Task: estimate the harmonic transition-state theory on r2SCAN+rVV10//rev-vdW-DF2 result for the reaction Ir(cyclo[CCH2CH2CHCHCH2CH2CH])(Cp)* → Ir(Cp)* + cyclo[CCH2CH2CHCHCH2CH2CH]* on Ir(100) (remark: the same calculation in rev-vdW-DF2 missed its lab check on barriers; the saddle is mainly another motion than the bond's breaking; further bonds break past the saddle).
Answer: log10 of the backward rate constant in s⁻¹ (300 °C, per site at unit coverages) -0.5

Q: What does harmonic transition-state theory on RPBE//rev-vdW-DF2 give for the reaction Mo(C6H6)2* → Mo(cyclo[CCHCHCHCHCH])(C6H6)* + H* on Mo(111) (remark: an adsorbate's ring lies on the surface, and has nearly left its metal)?
A: The log10 of the backward rate constant in s⁻¹ (300 °C, per site at unit coverages) is -18.0.